Calculated properties

Crystal  Space group  Method  Density [g/cm³]  Energy above competing phases [meV/atom]
triclinic CaMn4O8  #2  r2SCAN+U+rVV10  3.96  64